Calculated properties

compound; case; theory; remark; result
Si(110) surface with all other sites capped by H; band of the Si-H stretch of SiH bonded to Ge and two Si (one mode per cell) at the reacting site before the step Si2H6(g) → Si2H5* + H* (at two bonded surface atoms (bare Ge and bare Ge)), 1.3 nm² cell; r2SCAN+rVV10; -; "harmonic vibrational wavenumber ν̃ 2129 1/cm; anharmonic frequency (Morse estimate) 2048 1/cm; harmonic frequency ω of the deuterated analog (D for H) 1531 1/cm"
α-cristobalite SiO2(101) with 4.9 NH2 per nm²; "band of the Si-N stretch of NH bonded to Hf and Si (mixed with the motion of the slab's own bonds; bend of NH bonded to Hf and Si; one mode per cell) at the reacting site after the step N-H* + Hf(NEtMe)4 → N-Hf(NEtMe)3* + HNEtMe, 1.6 nm² cell"; rev-vdW-DF2; "such values missed their lab check in r2SCAN+rVV10; one of several forms of this termination; the product may have lower forms"; harmonic vibrational wavenumber ν̃ 912 1/cm